Computed values

PBE gives ScGa2AlO6 [R3] a volume of 10.2 A^3/atom.

PBEsol gives BaPtGe [P-6m2] a density of states within about 0.2 eV of the Fermi energy of 0.852 states/eV per atom, an intraband plasma frequency ω_p (isotropic average) of 4.087 eV, a basal-plane Drude plasma energy ħω_p of 4.703 eV, a c-axis unscreened plasma energy of 2.426 eV, a directionally averaged resistivity–mean free path product of 15.91 10⁻¹⁶ Ω m² and an ab-plane ρ × λ of 13.78 10⁻¹⁶ Ω m².